Simulation summary

According to HSE06 + SOC, electron carriers in ordered ZnGe0.5Si0.5N2 in No. 82 has a S (900 K, doping 1e+18 cm⁻³) of -474 uV/K, a S (900 K, doping 1e+19 cm⁻³) of -280 uV/K and a S (900 K, doping 1e+20 cm⁻³) of -112 uV/K.